Computed values

crystal  space group  system  method  remark  result
AlN (aluminum nitride)  -  complex formed by a missing aluminum atom and an yttrium substitutional on aluminum, charge -1, spin 1, about Cs symmetry, nucleus: Al with 4 N at 1.78 to 1.92 Å, 3.14 Å from the atom with the most spin, mean of 2 alike  HSE06 hybrid DFT  the isotropic part lacks core polarization  a_iso(²⁷Al) -3.03 MHz; axial part b of the aluminum-27 hyperfine interaction (A∥ = A_iso + 2b) 0.37 MHz
monoclinic zirconia  #14  complex formed by a hafnium substitutional on zirconium and a carbon substitutional on oxygen, charge +4, at a 3-fold site of O, C1 symmetry, local vibrational mode: the highest of 3  r2SCAN meta-GGA  the structure may be metastable in r2SCAN  kinetic energy distribution (KED) fraction for the C atom in the defect 0.61; squared amplitude of the normalised mass-weighted eigenvector on one O atom at a distance of 1.30 Å from the defect C 0.29; squared amplitude of the normalised mass-weighted eigenvector on one O atom at a distance of 1.32 Å from the defect C 0.09
surface reaction RuF5(ads) + AlCl3(ads) → AlCl3F(ads) + RuF4(ads) on Al/Ru-terminated RuAl(110)  -  -  rev-vdW-DF2  this method puts whole depositions too far uphill  ΔE_rxn (species adsorbed separately) -1.27 eV
the aqueous conversion of [Bi(C2H8N2)2(H2O)4]³⁺ (distorted dodecahedral, singlet, ligand bound by 4 amine N) to [Bi(C2H8N2)2(H2O)3]³⁺ (pentagonal bipyramidal, singlet, ligand bound by 4 amine N)  -  balanced by liquid water; ligand, in any protonation state: ethylenediamine  LC-ωPBE-D3(BJ)/SMD//B3LYP-D4 with no outer waters  not checked against measurements  change in standard Gibbs free energy at 25 °C -12.2 kJ mol⁻¹
As monovacancy near the interface of Al2O3-capped, Ga-terminated GaAs(001)  -  1.7 Å into the GaAs from interface 1, the upper cation-terminated (001) face of GaAs against Al2O3, site bonded to 4 Ga  HSE06 hybrid DFT  one site in one model; one charge is only metastable; the defect moves or rebonds away from this site; includes a wider rearrangement of the stack; not converged with the cell's size; this method missed its lab check  optical (vertical) defect level for charge +3 → +2, referenced to the valence band edge of GaAs -0.38 eV; lattice relaxation energy following the vertical +3 → +2 transition 0.05 eV; ΔQ (+3/+2) 1.8 amu^½ Å
a-In-Ga-O (cation ratio In:Ga = 3:1)  -  O atom (bonded to 4 In; 2.79 Å from the defect) at interstitial H (charge -1; as a hydroxyl; nearest metals Ga at 2.4 Å, In at 2.6 Å, In at 2.7 Å, In at 2.8 Å and In at 2.9 Å)  LAK on r2SCAN geometries  such values missed their lab check; a learned potential made the glass; metals trap two of the electrons, and in HSE06 such forms are almost never as stable as charge +1; includes a lasting rearrangement of the glass  ¹⁷O NMR quadrupolar coupling parameter C_Q -2.11 MHz
magnesium aluminate spinel  -  iridium substitutional on magnesium  r2SCAN meta-GGA  -  nearest-neighbour Ir–O distance, charge state 0 2.08 Å; Ir displacement from the ideal lattice site, charge state 0 0.00 Å; nearest-neighbour Ir–O distance, charge state -2 1.92 Å; Ir displacement from the ideal lattice site, charge state -2 0.81 Å; nearest-neighbour Ir–O distance, charge state -3 1.97 Å; Ir displacement from the ideal lattice site, charge state -3 0.82 Å
TiSi2 (titanium disilicide)  #63  carbon interstitial, lowest-energy site, C coordinated by 3 Si and 2 Ti, C from CH4 with H2 as by-product  r2SCAN meta-GGA  not checked against measurements  dissolution energy neglecting zero-point vibrations 3.78 eV; heat of solution with zero-point correction 3.23 eV
wurtzite-structure AlN containing 8.33 at.% magnesium and 8.33 at.% zirconium relative to total cations  -  (0001) thin film, in-plane biaxial strain +3%, one Al40Mg4Zr4N48 quasirandom supercell, homogeneous ferroelectric switching along the path through the planar h-BN-like configuration  r2SCAN meta-GGA  not checked against measurements  switching barrier Eb 144.6 meV per formula unit; energy offset of the reversed-polarization state from the starting state, without dopant migration -0.5 meV per formula unit; ferroelectric polarization Ps along c, half of the total reversal 2P_s 107.4 μC/cm2
amorphous In-Ga-Zn-O (In:Ga:Zn = 1:1:2)  -  Ga atom (bonded to 4 O; 2.84 Å from the defect) at interstitial H (charge -1; as a hydroxyl; nearest metals Zn at 2.5 Å, Zn at 2.5 Å, Zn at 2.7 Å, Ga at 2.8 Å and In at 3.1 Å)  LAK on r2SCAN geometries  such values missed their lab check; a learned potential made the glass; it may ionize in a larger cell; metals trap two of the electrons, and in HSE06 such forms are almost never as stable as charge +1; includes a lasting rearrangement of the glass  gallium-71 quadrupolar coupling C_Q -21.7 MHz
Si–O bond cleavage in the silicon oxynitride cluster model Si(NH2)(OH)2-OSiH3 by H3PO4 together with H3O⁺ in aqueous solution  -  microsolvated by 3 additional H2O, c(preassociated etchant) = 1 mol/L, associative path  ωB97M-V/C-PCM//B3LYP-D4  this method missed its lab check; the change with temperature is unreliable; B3LYP-D4 and ωB97M-V disagree, so the saddle may be misplaced  log10 of the Eyring rate constant per bond (s⁻¹) at 80 °C and 1 M preassociated etchant 6.3; log10 of the Eyring rate constant per bond (s⁻¹) at 160 °C and 1 M preassociated etchant 5.5
amorphous GeSe2  -  reaction Se-Se + HBr → Se-Br + H-Se of one molecule with one Se-Se bond, at one 2.34 Å bond picked for a low transition state and for a low product, with the attacked Se bonded to 1 Se and 1 Ge, and the leaving Se to 1 Se and 1 Ge at an angle of 101° to the bond  rev-vdW-DF2 on r2SCAN+rVV10 geometries  barely checked against measurements; a learned potential made the glass; other bonds change too; probably about 0.2 eV too low, to judge by coupled cluster on molecules; the highest of 2 saddles; counted from a lower form of the glass  energy of the activated complex relative to the free gas and the bare glass 0.55 eV
Mn 2-mer on Si(111) with a complete CH3 termination of one CH3 on every top Si atom  -  lowest-energy structure lying parallel to the surface  r2SCAN+rVV10  may include a change of the surface itself; an atom lies within the surface; the flat form isn't level  closest Mn···Mn contact within the cluster 2.63 Å; nearest-neighbor distance to a surface H atom 1.92 Å; net Bader charge of the cluster 0.64 e; total Hirshfeld spin moment of the cluster 0.5 μB; cluster adhesion energy referenced to the unrelaxed gas-phase cluster in its supported shape (positive means bound) 0.93 eV
alpha-alumina  #167  ruthenium interstitial, charge +3, spin 1/2, about C1 symmetry, nucleus: Al with 6 O at 1.85 to 1.99 Å, 3.37 Å from the atom with the most spin, the higher in isotropic coupling's size of 2 such  r2SCAN on HSE06 geometries  -  Voronoi spin population of the atom 0.004 electrons
aqueous cleavage of the Si-O bond of Si(OH)3-OH by water (helped by acetic acid)  -  3 extra explicit H2O, [etchant] = 1 M, associative pathway  LC-ωPBE-D3(BJ)/SMD//B3LYP-D4  this method missed its lab check  ΔGRC relative to isolated reactants (T = 25 °C) 13.2 kJ mol⁻¹; G_rel of the 1st TS (Si–O formation with 2-fold H transfer, 25 °C, separated reactants as reference) 66.9 kJ mol⁻¹; Gibbs free energy of the intermediate (adduct) relative to the separated reactants at 25 °C 53.7 kJ mol⁻¹; ΔG‡(TS2) with respect to the separated reactants for Si–O bond scission at 25 °C 57.1 kJ mol⁻¹; ΔG of the product complex vs. separated reactants (25 °C) 15.1 kJ mol⁻¹
pristine Ru(0001) slab  -  band of the symmetric Ta-Cl stretch of Cl bonded to Ru and Ta (mixed with the Ru-Cl stretch of Cl bonded to Ru and Ta; one mode per cell) at the reacting site after the step TaCl5 → TaCl4* + Cl*, slab model with a cell area of 1.0 nm²  DFT (PBEsol)  the product may have lower forms  bond length averaged over the stretching bonds 2.425 Å
quartz (silica)  #154  complex formed by a zirconium substitutional on silicon and a hafnium substitutional on silicon, most stable geometry for each charge state  HSE06 hybrid DFT  the pair may not be bound; depends on the cell's size; not checked against measurements  pressure coefficient of the (+1/0) transition level relative to the valence band maximum 146 meV/GPa; ∂(E_CBM − ε(+1/0))/∂P -41 meV/GPa
ordered Hf0.5Zr0.5O2  #7  complex formed by a lanthanum substitutional on hafnium and a gallium substitutional on hafnium, polar orthorhombic phase, Hf and Zr in alternate (001) planes, charge -1, spin 1/2, about C1 symmetry, nucleus: Ga with 4 O at 1.88 to 1.93 Å, part of the defect, 2.81 Å from the atom with the most spin  HSE06 hybrid DFT  this charge is never the stable one  ⁶⁹Ga nuclear quadrupole coupling eQV_zz/h -32.1 MHz; asymmetry parameter η 0.85; Voronoi spin population of the atom -0.007 electrons; site-projected net spin of s character (PAW sphere) -0.002 electrons; spin-up minus spin-down p occupation in the atom's PAW sphere -0.004 electrons
amorphous Ga2O3  -  metal with a share of the trapped electrons at an O vacancy holding one H (charge -1; with two electrons trapped on metals)  HSE06 on r2SCAN geometries  such values missed their lab check; a learned potential made the glass; some sites aren't minima in HSE06; some sites include a lasting rearrangement of the glass  ⁷¹Ga nuclear quadrupole coupling constant C_Q (mean absolute value, 52 sites with Ga in that position) 26.5 MHz; smallest absolute ⁷¹Ga NQCC (C_Q) across 52 sites where that atom is Ga 11.8 MHz; ⁷¹Ga QCC magnitude (C_Q), max. of 52 sites where the metal is Ga 41.5 MHz; 1σ scatter in the magnitude of C_Q(⁷¹Ga) over 52 sites occupied by Ga 6.5 MHz; ⁷¹Ga mean absolute C_Q over 3 sites bonded to 2 O and 1 H 25.5 MHz; average magnitude of ⁷¹Ga C_Q in GaO_3 environments (37 sites) 26.8 MHz
4H-silicon carbide  #186  complex formed by a titanium substitutional on silicon and a fluorine substitutional on carbon, 4H polytype, charge -1, on the C site with 4 Si at 1.89 Å and the Si site with 4 C at 1.89 to 1.90 Å, atom: Si with 1 F at 1.60 Å and 3 C at 1.83 to 1.84 Å, 1.6 Å from the defect  r2SCAN ΔSCF  such values missed their lab check; the frozen core may make Si's shifts 10 to 20% too large  Si 2p core-level shift relative to the same site in the perfect crystal 0.52 eV; Si 2p binding energy minus its site-averaged value in the defect-free lattice 0.50 eV; initial-state contribution to the Si 2p core-level shift relative to the same site in the perfect crystal 0.35 eV; screening contribution to the Si 2p binding-energy shift with respect to the corresponding site in the pristine crystal 0.17 eV
MgO (magnesium oxide)  -  migration of the iron interstitial, path: the lowest for long-range travel, charge 0  HSE06 hybrid DFT  a rival form or path lies close; the supercell may bias an open shell's anisotropy; not checked against measurements  dE_m/dε for in-plane biaxial strain, (001) plane (ε > 0 in tension, min. over orientations) -57 meV/%; rate of change of the diffusion barrier with equibiaxial tensile strain in the (001) plane, highest value over orientations 52 meV/%; lowest (signed) strain coefficient of the migration energy among orientations, under uniaxial tension along [110] -59 meV/%; highest change in migration barrier per unit tensile strain over all orientations, uniaxial stress along [110] 35 meV/%
zinc-blende ZnS  -  antisite sulfur on the zinc sublattice, most stable geometry for each charge state  r2SCAN meta-GGA  not checked against measurements  charge-state transition level (0/-) referenced to the VBM 1.50 eV; pressure coefficient of the (0/-1) transition level relative to the valence band maximum 10 meV/GPa; ∂(E_CBM − ε(0/-1))/∂P 49 meV/GPa
an O vacancy near the interface of amorphous Al2O3 on monolayer MoS2  -  3.7 Å into the amorphous Al2O3 from interface 1, at a site bonded to 3 Al  HSE06+D3(BJ)  one site in one model; the defect moves or rebonds away from this site  total spin moment in charge state +2 0.00 μB; shortest Al-Al distance across the vacancy in charge state +2 3.30 Å
V_O defect in the interface region of a-HfO2 on a-SiO2, interface model 2  -  0.3 Å into the amorphous HfO2 from interface 1, total charge 0, reaction: the O vacancy + H2 → 2 H on its cations  r2SCAN meta-GGA  one path at one site in one model; the H2 is bound to the site; may include a change elsewhere in the stack; a doubtful saddle; no saddle lies above both ends; not checked against measurements  transition-state energy, ETS, with the bare neutral site and H2 in the gas phase as the energy zero 0.86 eV
(100)-oriented β-ZrF4 surface  -  reaction Zr* + 4 F* + iPrOH(g) → Zr vacancy + ZrF3(OiPr)(g) + HF(g) at a top Zr atom (originally bonded to 6 F), in-plane supercell area: 1.54 nm2  r2SCAN+rVV10  this method missed its lab check on which materials etch  net reaction energy per atom removed 3.80 eV
Ta on the W site at the (114)[1-10] symmetric tilt grain boundary in C11b WSi2  -  one impurity atom per 0.82 nm²  DFT (PBEsol)  not checked against measurements  energy of the solute at its most stable segregation site minus that on a substitutional site in bulk WSi2 -0.32 eV
bare (10-10) surface of wurtzite ZnO  -  ligand transfer O* + TaF5 → O-TaF4* + F*, which hands F to a top Zn atom (originally bonded to 3 O), in-plane supercell area: 1.34 nm2  r2SCAN+rVV10  not checked against measurements  pre-reaction adsorption energy, negative for a bound state -3.13 eV; reaction energy referenced to the separated reactants -2.15 eV; reaction energy relative to the separated reactants, at the most favorable site found -2.70 eV
glassy HfAl2O5  -  one N2 molecule, at the bottleneck of one simulation cell, centered 1.89 Å from the nearest atom of the unperturbed glass, shortest guest–host contact N···O 2.03 Å  r2SCAN on r2SCAN+rVV10 geometries  not checked against measurements; a learned potential made the glass; for the intact gas, which may also react with the glass; the gas reacts beyond the saddle; the gas is partly an ion, which semilocal DFT favours; a lower path may be missing  activation energy for permeation, from the gas phase to the top of the easiest path through the glass 5.79 eV; migration barrier from the lowest-energy site to the highest saddle point on the most favorable path through the glass 4.78 eV
NiAl (nickel monoaluminide)  #221  randomly placed Cu atoms on Ni sites, 6.1 defects per 100 lattice sites, i.e. 12% of the Ni sublattice, static lattice, directionally averaged  PBEsol + Kubo-Greenwood  -  electrical resistivity in the T → 0 limit 3.8 μΩ·cm; residual resistivity per unit defect concentration 0.62 μΩ cm per % of sites
gas-phase protolysis SiH2(N(CH3)2)(OH) + H2O → SiH(N(CH3)2)(OH)2 + H2  -  -  ωB97X-D3(BJ)  -  d(Si–O) of the new bond in the first product 1.64 Å; Si–O Mayer bond order in the first product (new bond) 1.25; Si Hirshfeld charge (first product) 0.47 e; r(H-H) for the newly formed bond in product 2 0.76 Å; Mayer bond order between the two newly bonded H atoms of the second product 1.00
NH2/OH/NH-terminated a-Si2N2O (1.7, 3.4 and 3.4 groups/nm², respectively)  -  etch step (*N)(*O)2SiF + HF(g) + NH3(g) → (*N)(*O)SiF2 + *OH + NH3(g) (HF breaking the Si-O back bond, with NH3 as the proton's relay), initial d(Si–F) = 1.59 Å, d(Si–O) = 1.62 and 1.62 Å, d(Si–N) = 1.70 Å at the reacting Si, cleaved bond 1.62 Å, cell area 1.18 nm²  rev-vdW-DF2//r2SCAN+rVV10  r2SCAN+rVV10 missed its lab check on barriers; a higher saddle may lie on the way; its edge-sharing tetrahedra may be unusually reactive; one patch of a glass that a learned potential made; one site of one small amorphous model; the saddle covers only a later part of the step; the saddle covers only part of the step; the surface is metastable, as it has a lower form  activation energy of the reverse reaction starting from the adsorbed products 0.34 eV
one Fe adatom at the A step of Pt(111), the step with a square microfacet  -  -  transition-state theory on PBEsol  the same calculation in r2SCAN+rVV10 missed its lab check on barriers  jump rate per path over the step edge to the lower terrace at 25 °C 780 s⁻¹; jump rate per path over the step edge to the lower terrace at 100 °C 66000 s⁻¹; jump rate per path over the step edge to the lower terrace at 250 °C 1e+07 s⁻¹; jump rate per path over the step edge to the lower terrace at 400 °C 1.7e+08 s⁻¹